Simulation summary

Task: estimate the DFT-HSE06 result for substitutional hafnium on the tantalum site (Hf_Ta) in TaNbRu₆ (I4/mmm, no. 139) (site fraction 1/4).
Answer: substitution energy 0.2 eV